According to DFT (LDA), the (11-20) surface of MgPbSeTe (R3m) (6.4 Å film) has a CBM depth below vacuum of 4.21 eV.
According to hybrid DFT (HSE06), a two-dimensional crystal of Bi1 Sb3 Te6 (Cm, No. 8) (1-layer slab) has a CBM depth below vacuum of 4.13 eV.
At the rSCAN level, the (010) surface of Ga2AsP (Cm) (17.6 Å film) shows a CBM depth below vacuum of 3.88 eV.
According to DFT (r2SCAN), the (001) face of Mo1 N2 O2 Ti1 (C2/m, No. 12) (slab thickness = 6.3 Å) has a CBM depth below vacuum of 4.87 eV.
At the hybrid DFT (HSE06) level, a two-dimensional crystal of Pt1 S2 (P-3m1, No. 164) (number of layers: 4) shows a CBM depth below vacuum of 4.81 eV.
At the rev-vdW-DF2 level, the (110) surface of HfSnS4 (Imma) (10.2 Å film) shows a CBM depth below vacuum of 5.29 eV.
According to DFT (PBEsol), the (10-11) face of ilmenite CdTiO3 (R-3, No. 148) (slab thickness = 4.3 Å) has a CBM depth below vacuum of 3.58 eV.
According to r2SCAN+D4, a two-dimensional crystal of Al1 Cl3 (C2/m, No. 12) (number of layers: 4) has a CBM depth below vacuum of 2.21 eV.
At the DFT (LDA) level, the (100) face of In1 N3 Sc2 (C2/m, No. 12) (slab thickness = 9.5 Å) shows a CBM depth below vacuum of 4.34 eV.
According to DFT (LDA), the (001) face of Hf1 O2 (Pbca, No. 61) (slab thickness = 10.2 Å) has a CBM depth below vacuum of 4.12 eV. In experiments on Hf1 O2 (phase not stated), the electron affinity is 2.7 eV.
At the PBE0@PBE level, a two-dimensional crystal of S1 Se1 W1 (P-3m1, No. 164) (number of layers: 2) shows a CBM depth below vacuum of 3.70 eV.
According to r2SCAN+D3(BJ), the (100) face of Be2 Cd3 S4 Te1 (I-4m2, No. 119) (slab thickness = 5.8 Å) has a CBM depth below vacuum of 4.03 eV.
According to DFT (PBEsol), the (101) surface of Ba3Sc2O6 (I4/mmm) (4.0 Å film) has a CBM depth below vacuum of 1.44 eV.
According to DFT (PBE), the (110) face of ordered Sc0.5In0.5N (P4/mmm, No. 123) (slab thickness = 9.2 Å) has a CBM depth below vacuum of 3.85 eV.
According to DFT (LDA), the (010) face of ordered Hf0.5Zr0.5O2 (P2_1/m, No. 11) (slab thickness = 7.2 Å) has a CBM depth below vacuum of 2.85 eV.
At the HSE06@PBE level, the (100) surface of CsO3Cl (Pmn21) (16.4 Å film) shows a CBM depth below vacuum of 0.81 eV.